DFT results

According to r2SCAN, an O atom (bonded to 1 In and 2 Ga; 3.11 Å from the defect) (the higher in shift of 2 such) at an O vacancy holding one H (charge -1; as H on metal; the missing O was bonded to 3 In and 1 Zn; nearest metals Zn at 1.6 Å, In at 1.9 Å, In at 2.4 Å, In at 2.4 Å and Ga at 3.5 Å) in amorphous-phase InGaZnO$_4$ (remark: not checked against measurements; a learned potential made the glass; metals trap two of the electrons, and in HSE06 such forms are almost never as stable as charge +1; without the cell's charged background, about 0.2 eV higher per unit of positive charge; with the core hole its sign may differ) has an initial-state contribution to the O 1s binding energy shift from the average over O atoms in the defect-free film of 0.45 eV and an initial-state ΔBE(O 1s) vs. the same atom without the defect of -0.01 eV.